1. monoclinic HfO₂ in P2₁/c, monoclinic, Ta interstitial (Taᵢ), charge -2, spin 1/2, about C1 symmetry, nucleus: Hf with 7 O at 2.09 to 2.26 Å, 2.86 Å from the atom with the most spin: PBEsol on HSE06 geometries (remark: hardly checked against measurements for such a metal; this charge is never the stable one; the orbital term is left out, and may be large; the isotropic part lacks core polarization) ¹⁷⁷Hf Fermi contact hyperfine interaction -9.91 MHz, ¹⁷⁷Hf anisotropic hyperfine parameter b (A∥ = a + 2b) -2.00 MHz